Computed values

Calculations on the magnesium mercury zinc sulfide MgHgZn3S5 (space group R3m) with r²SCAN+D3(BJ) (remark: doubtful: it includes the strain energy of another functional's geometry) yield a formation energy per atom of -1.0 eV per atom.

Calculations on Zn4PbTe2Se3 (space group Cm) (in the PbCd4Te2Se3 lattice) with rev-vdW-DF2 yield a theoretical Eg^dir of 1.254 eV.

Calculations on Mo4AuC2As (space group P-6m2) (on the lattice of Ta4AuC2As) with r2SCAN yield an average nearest-neighbor distance of 2.311 Å and an average distance from the Mo site to its 3 nearest neighbors of 2.161 Å.

With r2SCAN, we obtain for CuBC4N4 (space group P-43m) (+2.4% biaxial strain parallel to (111)) a frequency of the lowest Γ-point optical mode (negative values denote imaginary frequencies) of 88.72 cm⁻¹, a mean clamped-ion dielectric constant of 3.095, a directionally averaged long-wavelength refractive index of 1.759 and a double refraction (ne − no) of -0.030.

With RS-DDH, we obtain for Cu2TaNbO6 (space group C2/m) a theoretical energy band gap of 3.0 eV.

Calculations on the iron rhodium silicide FeRhSi2 (space group P4/mmm) with MACE-MPA-0 (machine-learned potential) yield a mean atomic volume of 12 Å³/atom.

With r2SCAN, we obtain for the scandium gallium aluminum nitride ScGaAl2N4 (space group Pmm2) (+3% biaxial strain parallel to (001)) a largest Al–ligand distance in the first coordination shell of 1.933 Å and an out-of-plane strain ε⊥ for the (001) orientation of -4.010 %.

Calculations on Ba2LaRuO6 (space group R-3) with evGW0@r²SCAN (remark: not the ground state) yield a theoretical energy band gap of 2.1 eV.

With HSE06, we obtain for intermetallic Sr2BaCd (space group P4mm) a bulk modulus B0 of 15 GPa.

With TPSS, we obtain for B2Al4AsSb5 (space group P3m1) (applied [0001]–[1-100] shear of +4.5%) an E_strained − E_unstrained of 4.859 meV/atom and a τ of 1.360 GPa.

Calculations on intermetallic Sc2ZrPt3 (space group Immm) with r2SCAN (remark: without LO-TO splitting) yield a highest optical phonon frequency at Γ of 226 cm⁻¹.

Calculations on SnCd4SiO8 (space group P2/m) with OFR2 (remark: doubtful: the cell and its end members may not have kept one structure) yield an energy of mixing ΔE_mix (reference states: Cd2SnO4 and Cd2SiO4, both in space group Pbam) of 23.19 meV/atom.

Calculations on intermetallic Zr2ZnAl (space group I4/mmm) with PET-MAD-S 1.6 (machine-learned potential) yield a C44 of 86.87 GPa, a Poisson's ratio from the Hill-averaged bulk and shear moduli of 0.302, a longitudinal acoustic velocity (polycrystalline average) of 5.191 km s⁻¹, a transverse wave speed cT in a polycrystalline solid of 2.767 km s⁻¹ and a θD from elastic constants of 346.5 K.

Calculations on intermetallic InNiSn (space group F-43m) with r2SCAN yield a mean atomic volume of 20 Å³/atom.

With PBEsol, we obtain for Ga2Au2SSe3 (space group C2) a formation energy per atom of -0.3 eV per atom.

Calculations on the strontium potassium sulfide SrK2S2 (space group P-3m1) with vdW-DF3-opt2 yield a formation energy per atom of -1.6 eV per atom.

With PBEsol, we obtain for CaMgScWO6 (space group Cm) a longitudinal acoustic velocity (polycrystalline average) of 7.074 km s⁻¹, a transverse wave speed cT in a polycrystalline solid of 3.793 km s⁻¹ and a θD from elastic constants of 559.3 K.

Calculations on CaSc2Se4 (space group I422) (on the lattice of CaAl2Se4) with LDA yield a theoretical Eg^dir of 0.575 eV.

With r2SCAN, we obtain for rhombohedral GdOF (remark: without LO-TO splitting) a highest optical phonon frequency at Γ of 474 cm⁻¹.

Calculations on Mg3CaO4 (space group Cmmm) with B3LYP yield a theoretical energy band gap of 6.3 eV.

With SevenNet-0 (machine-learned potential), we obtain for the vanadium tantalum tungsten carbide V3Ta2WC6 (space group P4mm) a formation energy per atom of -0.4 eV per atom.

Calculations on Hf2Ta2C3N (space group Pmmm) with PBEsol yield a bulk modulus B0 of 294 GPa.

Calculations on the calcium lanthanum tantalum oxide Ca2LaTaO6 (space group R-3) (-0.8% biaxial strain parallel to (0001)) with r²SCAN+rVV10 yield an E_strained − E_unstrained of 1.867 meV/atom and an average in-plane stress (tensile positive) of -2.607 GPa.

Calculations on InGa5P3Sb3 (space group P3m1) with MACE-MPA-0 (machine-learned potential) yield a mean atomic volume of 26 Å³/atom.